Simulation summary

We ran LAK ΔSCF on r²SCAN geometries on an Al atom (bonded to 8 Ti at 2.85 to 3.13 Å and 1 Hf at 3.30 Å; 1.7 Å from the defect's centre; in the electrode's outer plane) at an O vacancy (1.8 Å into the amorphous HfO2 from the electrode's outer plane) in a stack of amorphous HfO₂ capacitor with Ti₃AlC(001) electrodes (remark: atoms' shifts narrowly missed their lab check; one small model of the interface; the stack's own moments are left out; the frozen core made Al's shifts 12% off in test molecules) and found that its Al 2p BE shift vs. the mean BE inside the defect-free electrode is 0.30 eV.
We ran PBEsol ΔSCF on r²SCAN geometries on the H–Al complex (Hᵢ–Al_Zr) in monoclinic ordered Hf₀.₅Zr₀.₅O₂ (Pc) (polar orthorhombic phase, Hf and Zr in alternate (001) planes, charge -2, atom: Al with 6 O at 1.91 to 2.07 Å, part of the defect) (remark: such values missed their lab check, which had only other elements) and found that its Al 2p binding energy minus that of aluminum substituting for hafnium in charge state -1 is -0.09 eV.
We ran PBEsol ΔSCF on HSE06 geometries on an Al atom (bonded to 4 N at 1.85 to 1.92 Å; 0.8 Å into the Al0.25Ga0.75N from the interface at the metal face (0001) of Al0.25Ga0.75N) in a stack of Si3N4 on the polar faces of Al0.25Ga0.75N (remark: atoms' shifts narrowly missed their lab check; one small model of the interface; the frozen core made Al's shifts 12% off in test molecules) and found that its aluminum 2p binding energy minus its average over the interior of the Al₀.₂₅Ga₀.₇₅N is -0.08 eV, its initial-state contribution to the Al 2p core-level shift relative to the mean line inside the Al₀.₂₅Ga₀.₇₅N is -0.12 eV and its Al 2p final-state shift vs. the mean BE inside the Al₀.₂₅Ga₀.₇₅N layer is 0.04 eV.
When an Al atom (bonded to 3 O at 1.82 to 1.98 Å and 2 N at 1.82 to 2.10 Å; 0.5 Å into the amorphous Si3N4 from the interface) in a stack of all-amorphous Al₂O₃-on-Si₃N₄ stack is calculated with r²SCAN ΔSCF on HSE06 geometries (remark: atoms' shifts narrowly missed their lab check; one small model of the interface; the frozen core made Al's shifts 12% off in test molecules; the band offset between the layers probably has the wrong sign), the Al 2p BE shift (reference: mean peak position inside the amorphous Al₂O₃ film) is -0.15 eV.
We ran HSE06 ΔSCF on r²SCAN geometries on Al on Ga's site next to interstitial F in wurtzite GaN (P63mc) (charge +1, atom: Al with 1 F at 1.79 Å and 3 N at 1.85 to 1.87 Å, part of the defect) (remark: such values missed their lab check, which had only other elements) and found that its Al 2p binding energy minus that of aluminum substituting for gallium in charge state 0 is 1.05 eV.
We ran HSE06 ΔSCF on an Al atom (bonded to 2 O at 1.80 to 1.87 Å and 2 N at 1.88 to 1.90 Å; 1.9 Å from the defect's centre; 0.8 Å into the Al0.25Ga0.75N from the interface at the Ga face (0001) of Al0.25Ga0.75N) at an N vacancy (charge +1; 1.5 Å into the Al0.25Ga0.75N from the interface at the Ga face (0001) of Al0.25Ga0.75N) in a stack of Al₂O₃ film on the Al₀.₂₅Ga₀.₇₅N(0001) substrate (remark: atoms' shifts narrowly missed their lab check; one small model of the interface; the glass has partly ordered; includes a wider rearrangement of the stack; atoms move off their sites; the frozen core made Al's shifts 12% off in test molecules) and found that its Al 2p core-level shift relative to the mean binding energy inside defect-free Al₀.₂₅Ga₀.₇₅N is 0.94 eV.
We ran HSE06 ΔSCF on r²SCAN geometries on the O–B complex (O_N–B_Al) in w-aluminum nitride (charge -1, atom: Al with 1 O at 1.83 Å and 3 N at 1.87 to 1.88 Å, 1.8 Å from the defect) (remark: such values missed their lab check, which had only other elements) and found that its Al 2p core-level binding energy shift from the defect-free crystal is 0.01 eV.
When an Al atom (bonded to 4 O at 1.86 to 2.05 Å; 1.7 Å from the defect's centre; 4.1 Å into the amorphous Al2O3 from the interface at the Ga face (0001) of GaN) at an O vacancy (charge 0; 3.6 Å into the amorphous Al2O3 from the interface at the Ga face (0001) of GaN) in a stack of Al₂O₃ film on the GaN(0001) substrate is calculated with PBEsol ΔSCF on HSE06 geometries (remark: atoms' shifts narrowly missed their lab check; one small model of the interface; the glass has partly ordered; the frozen core made Al's shifts 12% off in test molecules), the Al 2p chemical shift from the average binding energy in the bulk-like region of the amorphous Al₂O₃ in the absence of the defect is -0.82 eV, the initial-state (IS) core-level shift ΔEIS of Al 2p, with the mean binding energy inside the defect-free amorphous Al₂O₃ taken as zero is -0.13 eV and the total minus initial-state Al 2p BE shift, both measured from the mean line inside the amorphous Al₂O₃ with the defect absent is -0.69 eV.
We ran PBEsol ΔSCF on r²SCAN geometries on an Al atom (bonded to 3 O at 1.72 to 1.77 Å and 1 N at 1.88 Å; bonded to the added N; 2.6 Å into the amorphous Al2O3 from the electrode's outer plane) at interstitial N (1.0 Å outside the electrode's outer plane) in a stack of TiN(001)/a-Al₂O₃/TiN(001) stack with 5.2 extra O atoms per nm² (remark: atoms' shifts narrowly missed their lab check; one small model of the interface; the stack has a lower, rebuilt form; includes a wider rearrangement of the stack; atoms move off their sites; the shift's zero is unsure by a few tenths of an eV; the frozen core made Al's shifts 12% off in test molecules) and found that its Al 2p CLS vs. the mean BE 3–5.5 Å from the metal in defect-free a-Al₂O₃ is -0.76 eV, its frozen-orbital (initial-state) contribution to the Al 2p BE shift relative to the mean line of defect-free amorphous Al₂O₃ at 3–5.5 Å from the metal is -0.47 eV and its final-state binding-energy shift ΔE_final of Al 2p w.r.t. the site average in pristine a-Al₂O₃ at a distance of 3 to 5.5 Å from the metal is -0.29 eV.
We ran r²SCAN ΔSCF on a Sc substitutional on Al (Sc_Al) in α-aluminum oxide (R-3c) (charge 0, atom: Al with 6 O at 1.86 to 1.97 Å, 3.7 Å from the defect) (remark: such values missed their lab check, which had only other elements) and found that its Al 2p core-level binding energy shift from the defect-free crystal is 0.04 eV, its initial-state Al 2p binding-energy shift with respect to the pristine crystal is 0.05 eV and its screening contribution to the Al 2p binding-energy shift with respect to the pristine crystal is -0.01 eV.
When an Al atom (bonded to 5 O at 1.82 to 1.97 Å; 1.6 Å from the defect's centre; 0.1 Å into the amorphous HfO2 from the interface) at an O vacancy (charge +1; spin moment 1 μB; 1.7 Å into the amorphous HfO2 from the interface) in a stack of all-amorphous HfO₂-on-Al₂O₃ stack is calculated with HSE06 ΔSCF (remark: atoms' shifts narrowly missed their lab check; one small model of the interface; the mean of any spin-split line; includes a wider rearrangement of the stack; the carrier is trapped on other atoms nearby; the frozen core made Al's shifts 12% off in test molecules), the ΔEB(Al 2p) relative to the same atom in the defect-free system is -0.09 eV.
We ran PBEsol ΔSCF on HSE06 geometries on an Al atom (bonded to 1 H at 1.61 Å and 4 O at 1.79 to 1.96 Å; bonded to the added H; 1.1 Å into the amorphous Al2O3 from the interface) at interstitial H (charge -1; 2.0 Å into the amorphous Al2O3 from the interface) in a stack of all-amorphous ZrO₂-on-Al₂O₃ stack (remark: atoms' shifts narrowly missed their lab check; one small model of the interface; includes a wider rearrangement of the stack; the frozen core made Al's shifts 12% off in test molecules) and found that its Al 2p chemical shift from the average binding energy in the bulk-like region of the amorphous Al₂O₃ in the absence of the defect is -0.73 eV, its initial-state (IS) core-level shift ΔEIS of Al 2p, with the mean binding energy inside the defect-free amorphous Al₂O₃ taken as zero is -0.30 eV and its total minus initial-state Al 2p BE shift, both measured from the mean line inside the amorphous Al₂O₃ with the defect absent is -0.43 eV.
We ran HSE06 ΔSCF on r²SCAN geometries on the H–vacancy complex (Hᵢ–v_La) in rhombohedral perovskite LAO (charge -2, atom: Al with 6 O at 1.87 to 1.94 Å, 3.2 Å from the defect) (remark: such values missed their lab check, which had only other elements) and found that its Al 2p core-level binding energy shift from the defect-free crystal is -0.24 eV.
When the F–Al complex (Fᵢ–Al_Ge) in diamond-cubic germanium (Fd-3m) (at the measured lattice, charge 0, atom: Al with 1 F at 1.74 Å and 3 Ge at 2.41 to 2.42 Å, part of the defect) is calculated with r²SCAN ΔSCF (remark: such values missed their lab check, which had only other elements; one k-point can split like atoms by about 0.3 eV), the Al 2p binding energy minus that of aluminum substituting for germanium in charge state -1 is 0.92 eV, the Al 2p BE shift due to initial-state effects, relative to the Al-on-Ge defect at q = -1 is 0.65 eV and the final-state contribution to the Al 2p core-level shift relative to Al on the Ge site in charge state -1 is 0.27 eV.
When an Al atom (bonded to 3 O at 1.72 to 1.77 Å and 1 N at 1.87 Å; bonded to the added N; 0.5 Å into the amorphous Al2O3 from the interface) at an O vacancy with added N (charge +1; 0.1 Å into the amorphous InGaZnO4 from the interface) in a stack of all-amorphous Al₂O₃-on-InGaZnO₄ stack is calculated with r²SCAN ΔSCF on HSE06 geometries (remark: atoms' shifts narrowly missed their lab check; one small model of the interface; includes a wider rearrangement of the stack; the frozen core made Al's shifts 12% off in test molecules), the ΔEB(Al 2p) relative to the same atom in the defect-free system is 0.57 eV.
We ran HSE06 ΔSCF on r²SCAN geometries on the Sn–Al complex (Sn_In–Al_Ga) in monoclinic IGZO (P2/m) (Ga and Zn ordered in rows, charge +1, on the In site with 6 O at 2.17 to 2.23 Å, atom: Al with 5 O at 1.80 to 2.05 Å, part of the defect) (remark: such values missed their lab check, which had only other elements) and found that its Al 2p binding energy minus that of aluminum substituting for gallium in charge state 0 is 0.33 eV.